HfTi₇N₈ [Fm3̄m] was studied in DFT-r2SCAN, where its reflectivity at 450 nm equals 21 %, its reflectivity at 550 nm equals 75 %, its reflectivity at 633 nm equals 87 % and its reflectivity at 650 nm equals 89 %. Within DFT-r2SCAN, LaNiSi₃ [Cmmm] is found to have a reflectivity at 450 nm of 45 %, a reflectivity at 550 nm of 51 %, a reflectivity at 633 nm of 53 % and a reflectivity at 650 nm of 53 %. Within DFT-r2SCAN, Fe₃Co₄ [R3̄m] is found to have a reflectivity at 450 nm of 55 %, a reflectivity at 550 nm of 54 %, a reflectivity at 633 nm of 57 % and a reflectivity at 650 nm of 58 %. ScFe₄Zn₈ [I4/mmm] was studied in DFT-r2SCAN, where its reflectivity at 450 nm equals 57 %, its reflectivity at 550 nm equals 55 %, its reflectivity at 633 nm equals 52 % and its reflectivity at 650 nm equals 52 %. Sr₃Ni₆As₂P₄ [Immm] was studied in DFT-r2SCAN, where its reflectivity at 450 nm equals 30 %, its reflectivity at 550 nm equals 41 %, its reflectivity at 633 nm equals 51 % and its reflectivity at 650 nm equals 53 %. Within DFT-r2SCAN, Sr₂IrZn₃ [Fmmm] is found to have a reflectivity at 450 nm of 52 %, a reflectivity at 550 nm of 47 %, a reflectivity at 633 nm of 48 % and a reflectivity at 650 nm of 50 %. Within DFT-r2SCAN, LaMnCo₂ [R3̄m] is found to have a reflectivity at 450 nm of 49 %, a reflectivity at 550 nm of 56 %, a reflectivity at 633 nm of 58 % and a reflectivity at 650 nm of 59 %. Within r2SCAN+rVV10, MgPtSe₂ [Immm] is found to have a reflectivity at 450 nm of 40 %, a reflectivity at 550 nm of 39 %, a reflectivity at 633 nm of 33 % and a reflectivity at 650 nm of 33 %. Within DFT-r2SCAN, Ag₄Au₄Bi [I4/mmm] is found to have a reflectivity at 450 nm of 64 %, a reflectivity at 550 nm of 71 %, a reflectivity at 633 nm of 74 % and a reflectivity at 650 nm of 74 %. PdPtAu₄ [Amm2] was studied in DFT-r2SCAN, where its reflectivity at 450 nm equals 50 %, its reflectivity at 550 nm equals 58 %, its reflectivity at 633 nm equals 62 % and its reflectivity at 650 nm equals 63 %. PbCrO₃ [Pm3̄m] was studied in r2SCAN+U, where its reflectivity at 450 nm equals 24 %, its reflectivity at 550 nm equals 16 %, its reflectivity at 633 nm equals 12 % and its reflectivity at 650 nm equals 11 %. Ta2Co3Ga [P63/mmc] was studied in DFT-r2SCAN, where its reflectivity at 450 nm equals 55 %, its reflectivity at 550 nm equals 54 %, its reflectivity at 633 nm equals 57 % and its reflectivity at 650 nm equals 58 %.